First-principles data

Compound & Space group & Case & Functional & Remark & Result \\
\hline
organosilicate glass (SiCOH) with CH3/Si = 1 (Si$_{22}$C$_{22}$O$_{33}$H$_{66}$ model) & - & reaction Si-O + H2 → Si-H + H-O of one molecule with one Si-O bond, at one 1.63 Å bond picked for a low product, with the attacked Si bonded to 3 O and 1 C, and the leaving O to 2 Si at an angle of 135° to the bond, at the transition state & r2SCAN+rVV10 & the glass is a bond-switching model & imaginary wavenumber with the rest of the glass held still 766 cm-1; distance from the attacked Si to the leaving O 1.86 Å; distance from the attacked Si to the molecule's attacking H 1.72 Å; distance from the molecule's attacking H to the transferred H 1.22 Å; distance from the leaving O to the transferred H 1.08 Å \\
rock salt magnesium monoxide & - & magnesium-site lithium (Li$_{\mathrm{Mg}}$), [defect] = 1×10²⁰ cm⁻³, q = -1, ignoring scattering from mobile carriers & r2SCAN + T-matrix and Boltzmann transport & this method missed its lab check on dopants that give free carriers & mean phonon-defect scattering rate from the mass change alone (2 THz) 0.043 ns⁻¹; mean phonon-defect scattering rate from the mass change alone (3 THz) 0.21 ns⁻¹; mean phonon-defect scattering rate from the mass change alone (4 THz) 0.66 ns⁻¹; mean phonon-defect scattering rate from the mass change alone (6 THz) 3.1 ns⁻¹; mean phonon-defect scattering rate from the mass change alone (8 THz) 11 ns⁻¹; mean phonon-defect scattering rate from the mass change alone (12 THz) 18 ns⁻¹ \\
clean AlN(10-10) & - & band of the N-H stretch of weakly hydrogen-bonded NH2 bonded to Al and N (one mode per cell) at the reacting site after the step N2H4(g) → N2H3* + H* (at two bonded surface atoms (bare Al and bare N)), cell area 1.2 nm² & r2SCAN+rVV10 & the product may have lower forms & harmonic wavenumber 3217 cm-1; harmonic wavenumber with D in place of H 2338 cm-1 \\
SrHg2In2 & I4/mmm & r2SCAN structure & r2SCAN+SOC & - & product ρλ of resistivity and mean free path (constant mean free path, along a) 13.8 ×10⁻¹⁶ Ω m²; product ρλ of resistivity and mean free path (constant mean free path, along c) 24.6 ×10⁻¹⁶ Ω m²; product ρλ of resistivity and mean free path (constant mean free path, from the conductivity's mean over directions) 16.2 ×10⁻¹⁶ Ω m² \\
boron-doped amorphous silica (4 B per 15 Si, Si$_{30}$B$_8$O$_{72}$ supercell) & - & reaction B-O + HF → B-F + H-O of one molecule with one B-O bond, one scissile bond (1.37 Å, chosen for a low TS), attacked B center bound to 3 O, leaving-group O to 1 B and 1 Si at 124° to the scissile bond & transition-state theory on r2SCAN+rVV10 & not checked against measurements; the glass is a bond-switching model; no tunnelling or back reaction & log10 of the prefactor in s⁻¹ (including the zero-point term, 25 °C) 13.7; log10 of the rate constant in s⁻¹ (once the molecule is beside the bond, 400 °C) 6.2; log10 of the rate per bond in s⁻¹ (in equilibrium with the gas at 1 bar, 400 °C) 3.5; log10 of the prefactor in s⁻¹ (including the zero-point term, 400 °C) 12.8; log10 of the rate constant in s⁻¹ (once the molecule is beside the bond, 900 °C) 8.8; log10 of the rate per bond in s⁻¹ (in equilibrium with the gas at 1 bar, 900 °C) 4.4 \\
amorphous indium gallium zinc oxide with an atomic ratio of In:Ga:Zn = 1:1:4 & - & Ga atom (bonded to 4 O; to 5 O without the defect; 1.90 Å from the defect) at an O vacancy (charge +2; the missing O was bonded to 1 In, 1 Ga and 1 Zn; nearest metals Ga at 1.9 Å, In at 2.1 Å, Zn at 2.3 Å, Zn at 3.2 Å and Zn at 3.3 Å) & DFT (r2SCAN) & not checked against measurements; a learned potential made the glass; includes a lasting rearrangement of the glass; without the cell's charged background, about 0.2 eV higher per unit of positive charge; with the core hole its sign may differ & initial-state Ga 1s binding-energy shift (relative to its element's mean in the defect-free film) 0.14 eV; initial-state Ga 1s binding-energy shift (relative to the same atom without the defect) 0.17 eV \\
amorphous In-Ga-Zn oxide (In:Ga:Zn = 3:1:2) & - & O atom (bonded to 2 In, 1 Ga and 1 Zn; 3.33 Å from the defect) at an O vacancy (charge +2; the missing O was bonded to 1 In, 1 Ga and 2 Zn; nearest metals Zn at 2.6 Å, Zn at 2.9 Å, Ga at 3.1 Å, In at 3.1 Å and In at 3.4 Å) & HSE06 on r2SCAN geometries & such values missed their lab check; a learned potential made the glass; includes a lasting rearrangement of the glass & quadrupole coupling C_Q of ¹⁷O -2.45 MHz \\
(0001) face of 4H-SiC with each surface silicon capped by a single hydrogen atom & - & band of the bend of SiH bonded to three C (8 modes per cell) at the reacting site after the step Si-H* + MoO2Cl2 → Si-MoO2Cl* + HCl, cell area 1.0 nm² & DFT (PBEsol) & the product may have lower forms; less sure, as it couples to atoms that were held & harmonic wavenumber (intensity-weighted mean) 743 cm-1 \\
stack of two identically oriented WS$_2$ monolayers gliding from the AbA BcB to the AbA CaC arrangement & - & at 1 GPa vertical pressure, sites listed from the bottom up, capitals for anions & optB86b-vdW & the same calculation in r2SCAN+rVV10 missed its lab check; sensitive to the choice of valence shells & width of a shear domain wall (Frenkel-Kontorova model) 3.65 nm \\
Co(acac)2 adsorbed on Co/Si-terminated CoSi2(110) & - & acac: acetylacetonate & rev-vdW-DF2 & - & longest Co-O bond length within the adsorbate 1.99 Å; longest C-O bond length within the adsorbate 1.45 Å \\
a single Pd adatom at an A step (with a square microfacet) of Pd(111) & - & - & DFT (PBEsol) & the same calculation in r2SCAN+rVV10 missed its lab check on metal adatoms & adsorption energy at the step's foot, from the free atom (negative if bound) -4.085 eV \\
ring cleavage of surface-bound cyclo[C(CH$_2$CH$_3$)(O)CCCCH] to give the open-chain species CH$_3$CH$_2$C(C)(O)CHCC* on Ru(10-15) & - & - & r2SCAN+rVV10//rev-vdW-DF2 & the same calculation in rev-vdW-DF2 missed its lab check; the barrier may be too low, as DFT didn't follow the whole path & activation barrier from the adsorbed reactant 0.29 eV \\
amorphous InGaZnO4 (cooled at 270 K/ps) & - & Ga atom (with a share of the trapped electrons; neighbours O at 1.86, 1.93 and 1.97 Å; nearest metal In at 2.60 Å; 2.41 Å from the defect) at an O vacancy holding one H (charge -1; as H on metal; the missing O was bonded to 1 In, 1 Ga and 2 Zn; nearest metals Ga at 1.9 Å, Zn at 2.1 Å, In at 2.3 Å, Ga at 2.4 Å and Zn at 2.5 Å) & LAK ΔSCF on r2SCAN geometries & not checked against measurements; a learned potential made the glass; metals trap two of the electrons, and in HSE06 such forms are almost never as stable as charge +1; without the cell's charged background, about 0.2 eV higher per unit of positive charge & core-level Ga 2p binding-energy shift (relative to its element's mean in the defect-free film) -0.76 eV \\
amorphous SiO$_2$ surface with an OH density of 4.1 nm⁻² & - & (2,4-dimethylpentadienyl)(ethylcyclopentadienyl)ruthenium adsorbed on a full inhibitor layer of butylphosphonic acid (bound by BuPO3H2 + OH* → PC4H10O3* + H2O; 3.4 per nm²), surface cell area 1.45 nm², p = 10 Pa & transition-state theory on optB88-vdW//r2SCAN+rVV10 & not checked against measurements; one patch of a glass that a learned potential made; the slab has a lower form; with estimated vibrations & log10 of the equilibrium fractional coverage by the intact molecule, ignoring reactions (250 °C) -5.5 \\
loss of one H atom from adsorbed CH$_3$C(C)CH$_3$ to the Ir(111) surface, leaving CH$_3$C(C)CH$_2$* and H* & - & - & rev-vdW-DF2 & this method missed its lab check & activation barrier from the adsorbed reactant 0.75 eV \\
amorphous indium gallium zinc oxide with an atomic ratio of In:Ga:Zn = 3:1:1 & - & O atom (bonded to 3 In and 1 Zn at 2.12 to 2.23 Å), melt-quench model no. 1, without defects & LAK on r2SCAN geometries & such values missed their lab check; a learned potential made the glass & quadrupole coupling C_Q of ¹⁷O -1.92 MHz \\
a shorted capacitor of tetragonal (P4mm) KNbO3 (001) between Ir-ended IrAl(001) electrodes & - & 17 cation planes thick, ending in KO, CsCl-type IrAl strained to fit the film, abrupt single-domain model, planes counted from the interface that the polarization points away from & r2SCAN+rVV10 & not checked against measurements; the electrode is strained by up to 6.1% & out-of-plane polar cation-anion offset in cation plane 1 0.42 Å; out-of-plane polar cation-anion offset in cation plane 2 0.06 Å; out-of-plane polar cation-anion offset in cation plane 3 0.10 Å; out-of-plane polar cation-anion offset in cation plane 4 0.11 Å; out-of-plane polar cation-anion offset in cation plane 5 0.07 Å; out-of-plane polar cation-anion offset in cation plane 6 0.11 Å \\
Si at the coincidence interface of Cu(111) with β-Si3N4(0001) & - & one solute atom per 0.50 nm², matched at 9:1 surface cells, rotated by 0°, Si3N4 strained by -0.3% and -0.3% & RPBE & the same calculation in r2SCAN missed its lab check; an idealized interface, with no sites tried inside the Si3N4; the conductor would break within itself first; the fracture surfaces are metastable & Rice-Wang change in the work of separation per solute atom (negative if embrittling) (solute on the Cu fracture surface) 0.10 eV \\
bare Mo(110) slab & - & reaction MoCl5 → MoCl4* + Cl* at a full inhibitor layer of trimethoxy(propyl)silane (bound by Si(nPr)(OMe)3 → SiC5H13O2* + CH2O* + ½ H2; 2.0 per nm²), surface cell area 1.54 nm², p = 10 Pa & transition-state theory on rev-vdW-DF2//r2SCAN+rVV10 & not checked against measurements; an upper limit; the adsorbed precursor is ionized, so this holds only at about one per cell; the inhibitors move aside, over an unknown barrier; with estimated vibrations & log10 of the net rate per site in s⁻¹, ignoring competing reactions (250 °C) 4.1; log10 of the net rate per site in s⁻¹, ignoring competing reactions (400 °C) 4.1; log10 of the net rate per site in s⁻¹, ignoring competing reactions (550 °C) 4.0 \\
gaseous AlFI2 & - & - & PBE0-D3(BJ) & - & Al-F distance (centre to ligand) 1.638 Å; Al-I distance (centre to ligand) 2.44 Å; intrinsic atomic orbital charge on the central Al 0.93 e; Bader charge on the central Al 2.31 e \\
nickel monosilicide (NiSi) & No. 62 & silicon-site cobalt (Co$_{\mathrm{Si}}$) & DFT (r2SCAN) & - & Bader charge of Co 0.26 e; magnetic moment of Co 1.86 μB; relaxation volume -0.4 Å³; shortest Co-Ni distance 2.38 Å; shortest Co-Si distance 2.53 Å \\
CuAl2 & I4/mcm & off-center Zr on Al's site & r2SCAN + defect scattering theory & not checked against measurements; a host atom left its site as it relaxed & residual resistivity in the dilute limit (averaged over directions) 12.3 μΩ cm per at.%; residual resistivity in the dilute limit (along a) 12.9 μΩ cm per at.%; residual resistivity in the dilute limit (along c) 11.1 μΩ cm per at.% \\
[MnCl$_4$(H$_2$O)$_2$]⁻(aq) & - & octahedral, S = 2 & ωB97M-V/SMD//B3LYP-D4 with no outer waters & - & lowest Wiberg bond order from Mn to Cl 0.46; highest Wiberg bond order from Mn to Cl 0.47; Wiberg bond order from Mn to water 0.12 \\
gold (Au) & No. 225 & Mn replacing Au at the peak of the γ-surface path for a 1/6[11-2] displacement on (111) & PBEsol on r2SCAN geometries & not checked against measurements & segregation energy (on the site nearest the fault plane, negative if bound) 0.058 eV; segregation energy (on the lowest site near the fault, negative if bound) -0.001 eV \\
substitutional F at the O site in amorphous HfO$_2$ between two Ru(0001) electrodes & - & 3.0 Å from the electrode's outer plane at interface 1, in the amorphous HfO2, at a site bonded to 3 Hf + 1 Ru, 10.5×10¹³ per cm² & DFT (PBEsol) & one site in one model; the defect moves or rebonds away from this site; includes another atom's leaving its site; includes a wider rearrangement of the stack; not checked against measurements & formation energy at the electrode's Fermi level (against F2 molecules and O2 molecules) -0.44 eV \\
gaseous InMe2(OSiH3)⁻ & - & doublet, anion of: dimethyl(siloxo)indium & ωB97X-D3(BJ) & - & zero-point energy 2.667 eV \\
amorphous indium zinc oxide with an atomic In:Zn ratio of 1:3 & - & In atom (bonded to 6 O; 3.59 Å from the defect) at an O vacancy holding two H (charge +2; as one H on metal and a hydroxyl; the missing O was bonded to 1 In and 3 Zn; nearest metals Zn at 2.0 Å, Zn at 2.3 Å, Zn at 2.4 Å, In at 2.4 Å and Zn at 3.2 Å) & LAK on r2SCAN geometries & such values missed their lab check, which had only other elements; a learned potential made the glass; the sign means little, as η is near 1 & quadrupole coupling C_Q of ¹¹⁵In -106 MHz \\
CH$_3$CHNCH$_3$ adsorbed on CsCl-type RuSi(110) with Ru/Si termination & - & - & optB88-vdW//rev-vdW-DF2 & the same calculation in rev-vdW-DF2 missed its lab check & adsorption energy (negative if bound) -1.12 eV; formation energy (against CH4(g), NH3(g) and H2(g)) 2.29 eV \\
C$_6$H$_8$O$_7$ in water & - & singlet, protonated at alcohol O and carboxyl O ×3; ligand, in any protonation state: citrate & B3LYP-D4/C-PCM with no outer waters & - & highest harmonic wavenumber 3695 cm-1 \\
β-Si$_3$N$_4$(0001) with surface group densities of 6.0 nm⁻² (OH) and 6.0 nm⁻² (NH) & - & trimethoxy(propyl)silane adsorbed, 1.50 nm² supercell & r2SCAN+rVV10 & not checked against measurements; the slab has a lower form & molecular adsorption energy (negative if bound) -1.06 eV \\
an N dangling bond (backed by two Si) near the interface of nitrided SiO2 on Si(001) & - & 1.9 Å into the amorphous SiO2 from interface 2, total charge 0, reaction: N-H + H′2 → N-H′ + HH′ & hybrid DFT (HSE06) & one path at one site in one model; this method missed its lab check & forward barrier 3.60 eV; reverse barrier 3.60 eV; reaction energy (final less initial state) 0.00 eV \\
gas-phase fragmentation of AsO$_2$F⁺ to O⁺ and neutral AsOF & - & - & ωB97M-V//ωB97X-D3(BJ) & not checked against measurements & dissociation energy at 0 K 4.03 eV \\